Simulation summary

We ran LDA on cubic CN in F$\bar{4}$3m (remark: doubtful: it includes the strain energy of another functional's geometry) and found that its energy relative to the Pnnm phase is 1899 meV atom⁻¹.